Ti3Fe2Pd2As4 in Pm / r²SCAN / n(Ti 3d) per atom summed over filled states 2.9 / titanium 3d band centre (filled states only, Fermi level at zero) -2.22 eV / n(Fe 3d) per atom summed over filled states 6.8 / iron 3d band centre (filled states only, Fermi level at zero) -2.82 eV / n(Pd 4d) per atom summed over filled states 9.2 / palladium 4d band centre (filled states only, Fermi level at zero) -3.72 eV
LiBaGe2 in Pnma / r²SCAN / n(Ba 5p) per atom summed over filled states 6.0 / barium 5p band centre (filled states only, Fermi level at zero) -13.67 eV / n(Ge 4s) per atom summed over filled states 1.5 / germanium 4s band centre (filled states only, Fermi level at zero) -8.15 eV / n(Ge 4p) per atom summed over filled states 3.4 / germanium 4p band centre (filled states only, Fermi level at zero) -2.19 eV
VCoAs in Pnma / r²SCAN / n(V 3d) per atom summed over filled states 4.0 / DOS-weighted average of E − E_VBM over occupied V 3d states -1.86 eV / n(Co 3d) per atom summed over filled states 8.0 / DOS-weighted average of E − E_VBM over occupied Co 3d states -2.05 eV / n(As 4s) per atom summed over filled states 1.5 / DOS-weighted average of E − E_VBM over occupied As 4s states -12.76 eV
K4RuO4 in I4/m / r²SCAN / n(K 3p) per atom summed over filled states 5.9 / DOS-weighted average of E − E_VBM over occupied K 3p states -13.41 eV / n(Ru 4d) per atom summed over filled states 6.0 / DOS-weighted average of E − E_VBM over occupied Ru 4d states -3.14 eV / n(O 2p) per atom summed over filled states 5.0 / DOS-weighted average of E − E_VBM over occupied O 2p states -2.51 eV
AuPd2Sc in Pmmn, no. 59 / r²SCAN / n(Sc 3d) per atom summed over filled states 1.7 / scandium 3d band centre (filled states only, Fermi level at zero) -2.80 eV / n(Pd 4d) per atom summed over filled states 9.4 / palladium 4d band centre (filled states only, Fermi level at zero) -2.93 eV / n(Au 5d) per atom summed over filled states 9.6 / gold 5d band centre (filled states only, Fermi level at zero) -4.93 eV
Sn2Mn2Sc in I4/mmm, no. 139 / r²SCAN / n(Sc 3d) per atom summed over filled states 1.9 / scandium 3d band centre (filled states only, Fermi level at zero) -1.64 eV / n(Mn 3d) per atom summed over filled states 5.6 / manganese 3d band centre (filled states only, Fermi level at zero) -3.34 eV / n(Sn 5s) per atom summed over filled states 1.4 / tin 5s band centre (filled states only, Fermi level at zero) -8.37 eV
Tm5S7 in C2/m, no. 12 / r²SCAN / n(Tm 5d) per atom summed over filled states 1.9 / n(S 3p) per atom summed over filled states 4.7 / sulfur 3p band centre (filled states only, Fermi level at zero) -4.66 eV
Al4PdIr2La in R-3m, no. 166 / r²SCAN / n(Pd 4d) per atom summed over filled states 9.3 / palladium 4d band centre (filled states only, Fermi level at zero) -4.65 eV / n(Al 3p) per atom summed over filled states 2.1 / aluminum 3p band centre (filled states only, Fermi level at zero) -3.93 eV
Hf2NiAu3 in P4mm / r²SCAN / n(Hf 5d) per atom summed over filled states 3.1 / hafnium 5d band centre (filled states only, Fermi level at zero) -3.24 eV / n(Ni 3d) per atom summed over filled states 8.9 / nickel 3d band centre (filled states only, Fermi level at zero) -1.78 eV / n(Au 5d) per atom summed over filled states 9.5 / gold 5d band centre (filled states only, Fermi level at zero) -5.64 eV
WTaGe in P-62m, no. 189 / r²SCAN / n(Ge 4p) per atom summed over filled states 2.9 / germanium 4p band centre (filled states only, Fermi level at zero) -4.40 eV
La4CNF2 in P2/m, no. 10 / r²SCAN / n(La 5d) per atom summed over filled states 1.8 / lanthanum 5d band centre (filled states only, Fermi level at zero) -2.30 eV / n(La 4f) per atom summed over filled states 0.2 / lanthanum 4f band centre (filled states only, Fermi level at zero) -2.36 eV / n(C 2p) per atom summed over filled states 3.0 / carbon 2p band centre (filled states only, Fermi level at zero) -1.92 eV
MgSiF6·6H2O in P21/c, no. 14 / r2SCAN+rVV10 / n(F 2p) per atom summed over filled states 5.6 / DOS-weighted average of E − E_VBM over occupied F 2p states -2.97 eV
C16H10BrNO3 in P-1, no. 2 / r2SCAN+rVV10 / n(N 2p) per atom summed over filled states 3.7 / DOS-weighted average of E − E_VBM over occupied N 2p states -6.17 eV / n(Br 4p) per atom summed over filled states 5.0 / DOS-weighted average of E − E_VBM over occupied Br 4p states -2.67 eV
MgMoO4 in P2/c / r²SCAN / n(Mo 4d) per atom summed over filled states 3.3 / DOS-weighted average of E − E_VBM over occupied Mo 4d states -4.09 eV / n(O 2p) per atom summed over filled states 4.9 / DOS-weighted average of E − E_VBM over occupied O 2p states -2.23 eV
SnGa6Ag in P-1, no. 2 / r²SCAN / n(Sn 5s) per atom summed over filled states 1.4 / tin 5s band centre (filled states only, Fermi level at zero) -6.64 eV / n(Sn 5p) per atom summed over filled states 2.2 / tin 5p band centre (filled states only, Fermi level at zero) -3.56 eV
Ir6WTi in P4/mmm, no. 123 / r²SCAN / n(Ti 3d) per atom summed over filled states 2.8 / titanium 3d band centre (filled states only, Fermi level at zero) -2.99 eV / n(W 5d) per atom summed over filled states 4.8 / tungsten 5d band centre (filled states only, Fermi level at zero) -4.12 eV / n(Ir 5d) per atom summed over filled states 7.9 / iridium 5d band centre (filled states only, Fermi level at zero) -3.75 eV
AlGaCu2Ni2Ti2 in P-4m2, no. 115 / r²SCAN / n(Ti 3d) per atom summed over filled states 3.0 / titanium 3d band centre (filled states only, Fermi level at zero) -2.21 eV / n(Ni 3d) per atom summed over filled states 8.8 / nickel 3d band centre (filled states only, Fermi level at zero) -2.18 eV / n(Cu 3d) per atom summed over filled states 9.7 / copper 3d band centre (filled states only, Fermi level at zero) -3.71 eV
RhNiSrBa in R3m, no. 160 / r2SCAN+rVV10 / n(Ba 5p) per atom summed over filled states 6.0 / barium 5p band centre (filled states only, Fermi level at zero) -13.65 eV / n(Ni 3d) per atom summed over filled states 9.0 / nickel 3d band centre (filled states only, Fermi level at zero) -1.39 eV / n(Rh 4d) per atom summed over filled states 8.8 / rhodium 4d band centre (filled states only, Fermi level at zero) -2.00 eV
SnRh3Ba3 in Cmcm, no. 63 / r²SCAN / n(Sn 5p) per atom summed over filled states 3.1 / tin 5p band centre (filled states only, Fermi level at zero) -2.59 eV
Ba2Ag2Au4Al in I4/mmm / r²SCAN / n(Al 3p) per atom summed over filled states 2.7 / aluminum 3p band centre (filled states only, Fermi level at zero) -3.01 eV
In2AgLa3 in P-3m1, no. 164 / r²SCAN / n(In 5s) per atom summed over filled states 1.2 / indium 5s band centre (filled states only, Fermi level at zero) -5.32 eV / n(In 5p) per atom summed over filled states 2.1 / indium 5p band centre (filled states only, Fermi level at zero) -1.34 eV
Ru2Sb3Te in Pm / r²SCAN / n(Ru 4d) per atom summed over filled states 7.5 / ruthenium 4d band centre (filled states only, Fermi level at zero) -2.51 eV / n(Sb 5s) per atom summed over filled states 1.6 / antimony 5s band centre (filled states only, Fermi level at zero) -9.62 eV / n(Sb 5p) per atom summed over filled states 3.2 / antimony 5p band centre (filled states only, Fermi level at zero) -3.40 eV
AgLiBr2 in P-4m2, no. 115 / r2SCAN+rVV10 / n(Ag 4d) per atom summed over filled states 9.9 / DOS-weighted average of E − E_VBM over occupied Ag 4d states -2.00 eV / n(Br 4p) per atom summed over filled states 5.6 / DOS-weighted average of E − E_VBM over occupied Br 4p states -2.39 eV
C20H10O4 in P-1, no. 2 / r2SCAN+rVV10 / n(C 2p) per atom summed over filled states 2.7 / DOS-weighted average of E − E_VBM over occupied C 2p states -5.11 eV / n(H 1s) per atom summed over filled states 0.7 / DOS-weighted average of E − E_VBM over occupied H 1s states -5.86 eV / n(O 2p) per atom summed over filled states 4.5 / DOS-weighted average of E − E_VBM over occupied O 2p states -4.30 eV
Zn2RhCa8 in C2/m, no. 12 / r²SCAN / n(Rh 4d) per atom summed over filled states 9.1 / rhodium 4d band centre (filled states only, Fermi level at zero) -1.81 eV / n(Zn 3d) per atom summed over filled states 10 / zinc 3d band centre (filled states only, Fermi level at zero) -7.03 eV
Pt2Mg3Ge2 in Pbcm, no. 57 / r²SCAN / n(Pt 5d) per atom summed over filled states 9.2 / platinum 5d band centre (filled states only, Fermi level at zero) -4.24 eV / n(Ge 4s) per atom summed over filled states 1.6 / germanium 4s band centre (filled states only, Fermi level at zero) -9.37 eV / n(Ge 4p) per atom summed over filled states 3.6 / germanium 4p band centre (filled states only, Fermi level at zero) -3.81 eV
Cs2Pd2NpTe4 in C2/m / r2SCAN+rVV10 / n(Cs 5p) per atom summed over filled states 6.0 / cesium 5p band centre (filled states only, Fermi level at zero) -9.14 eV / n(Pd 4d) per atom summed over filled states 9.3 / palladium 4d band centre (filled states only, Fermi level at zero) -2.65 eV / n(Np 6d) per atom summed over filled states 2.4 / n(Np 5f) per atom summed over filled states 4.1
ZrFe2Sr3O9 in P-3m1, no. 164 / r2SCAN+U / n(Fe 3d) per atom summed over filled states 5.6 / iron 3d band centre (filled states only, Fermi level at zero) -5.94 eV / n(Zr 4d) per atom summed over filled states 1.9 / zirconium 4d band centre (filled states only, Fermi level at zero) -3.54 eV / n(O 2p) per atom summed over filled states 5.1 / oxygen 2p band centre (filled states only, Fermi level at zero) -2.49 eV
AgMoBrCl6 in P1 / r2SCAN+rVV10 / n(Ag 4d) per atom summed over filled states 9.7 / DOS-weighted average of E − E_VBM over occupied Ag 4d states -2.57 eV / n(Mo 4d) per atom summed over filled states 4.5 / n(Br 4p) per atom summed over filled states 5.4 / DOS-weighted average of E − E_VBM over occupied Br 4p states -1.09 eV / n(Cl 3p) per atom summed over filled states 5.2
Ni3FeCr in C2/m, no. 12 / r²SCAN / n(Cr 3d) per atom summed over filled states 5.1 / chromium 3d band centre (filled states only, Fermi level at zero) -2.00 eV / n(Fe 3d) per atom summed over filled states 6.6 / iron 3d band centre (filled states only, Fermi level at zero) -3.27 eV / n(Ni 3d) per atom summed over filled states 8.8 / nickel 3d band centre (filled states only, Fermi level at zero) -2.20 eV
Ce2NiPuS5 in Cmc21 / r²SCAN / n(Pu 5f) per atom summed over filled states 5.3 / plutonium 5f band centre (filled states only, Fermi level at zero) -1.12 eV / n(S 3p) per atom summed over filled states 4.5 / sulfur 3p band centre (filled states only, Fermi level at zero) -3.68 eV
ZnAu2Mg3Y3 in P-62m, no. 189 / r²SCAN / n(Y 4d) per atom summed over filled states 2.3 / yttrium 4d band centre (filled states only, Fermi level at zero) -1.92 eV / n(Au 5d) per atom summed over filled states 9.6 / gold 5d band centre (filled states only, Fermi level at zero) -5.09 eV / n(Zn 3d) per atom summed over filled states 10 / zinc 3d band centre (filled states only, Fermi level at zero) -7.45 eV